Crystal & Space group & Case & Functional & Remark & Result \\
\hline
bare (0001) face of beta-Si$_3$N$_4$ & - & N atom (bonded to 2 C and Ta) of intact adsorbed Ta(NtBu)(NEt2)3, surface coverage 0.67 nm⁻² & r²SCAN on r²SCAN+rVV10 geometries & the surface is metastable, as it has a lower form & ground-state partial charge on N from Bader analysis -1.23 e; net Bader charge of the core-ionized nitrogen atom, core-hole charge included -1.18 e; adsorbate Bader electron gain in the core-hole state (overstates charge transfer) 0.18 \\
w-aluminum nitride & - & defect pair of Sc incorporated on the Al sublattice and interstitial H, charge -1, atom: N with 3 Al at 1.83 to 1.88 Å and 1 Sc at 2.07 Å, 2.1 Å from the defect & r2SCAN & - & ground-state q$_{Bader}$(N) -2.25 e; Δq$_{Bader}$(N) relative to the pristine bulk 0.15 e \\
alpha-gallium nitride & - & K incorporated on the Ga sublattice, charge -2, atom: N with 3 Ga at 1.85 to 1.86 Å and 1 K at 2.41 Å, 2.4 Å from the defect & r2SCAN & - & ground-state q$_{Bader}$(N) -1.64 e; Δq$_{Bader}$(N) relative to the pristine bulk -0.03 e \\
α-cristobalite SiO2(101) with 4.9 single silanols per nm² & - & N atom (in Cl3H2NTa; bonded to 2 H and Ta) of the adsorbed product of the step O-TaCl4* + NH3 → O-TaCl3(NH2)* + HCl (earlier: TaCl5 binds at O-H and loses Cl as HCl), coverage 0.61 per nm² & r²SCAN on r²SCAN+rVV10 geometries & the product may have lower forms & ground-state partial charge on N from Bader analysis -1.31 e; net Bader charge of the core-ionized nitrogen atom, core-hole charge included -1.25 e; adsorbate Bader electron gain in the core-hole state (overstates charge transfer) 0.16 \\
h-BN & P63/mmc & O on N's site next to interstitial H, at the measured lattice, charge 0 & r2SCAN & - & N Bader charge (one atom, 3.2 Å from the defect center) -2.21 e; B Bader charge (one atom, 3.5 Å from the defect center) 2.22 e; average Bader charge of 2 B atoms 3.6 Å from the defect center 2.22 e \\